Li₂CS₃ in C2/c by PBEsol -> m_h* (harmonic average over directions) 1.887 m_e
Sn₃ZnO₄ in Amm2 by PBE+D3(BJ) -> m_h* (harmonic average over directions) 0.778 m_e, Hill shear modulus 20.64 GPa, Young's modulus (Voigt–Reuss–Hill average) 51.69 GPa, Hill-averaged Poisson ratio 0.252
Cd8SSeTe6 in Pmm2 by r2SCAN -> m_h* (harmonic average over directions) 0.224 m_e
BiSbI₆ in R3, 2D sheet, 1-layer by revPBE+D3 -> m_h* (harmonic average over directions) 1.765 m_e
germanium monoxide in P4/nmm, 2D sheet, 2-layer slab by rev-vdW-DF2 -> m_h* (harmonic average over directions) 1.687 m_e
ordered Na₀.₂₅Li₀.₇₅NbO₃ in R3 by PBEsol (remark: doubtful) -> m_h* (harmonic average over directions) 2.589 m_e
YInSc₄Ga₂N₈ in C222 by PBEsol -> m_h* (harmonic average over directions) 0.331 m_e
InGaAlAs3 in Pm by r2SCAN+D3(BJ) -> m_h* (harmonic average over directions) 0.149 m_e